{"compound": "NiTi₂V₂Zn", "space_group": "I4̄m2, No. 119", "method": "HSEsol", "remark": "doubtful: the cell and its end members may not have kept one structure", "mixing enthalpy with respect to P4/mmm Ti₄NiZn and P4/mmm V₄NiZn [meV per atom]": 113.8}
{"compound": "NiTi₃VZn", "space_group": "Imm2, No. 44", "method": "GGA-PBEsol", "remark": "doubtful: the cell and its end members may not have kept one structure", "mixing enthalpy with respect to P4/mmm Ti₄NiZn and P4/mmm V₄NiZn [meV per atom]": 50.13}